Computed values

[LDA] In₂SSe (R3m): computed band gap = 0.4 eV